Computed values

With HSE06, we obtain for Np3PN6 in Cmc21 a calculated E<sub>g</sub>^dir of 1.49 eV.

With HSE06, we obtain for Nb<sub>2</sub>Ir<sub>2</sub>InBi in I-42d a calculated E<sub>g</sub>^dir of 1.04 eV, a calculated E<sub>g</sub>^SOC of 1.03 eV and a calculated smallest direct gap including spin–orbit coupling (SOC) of 1.03 eV.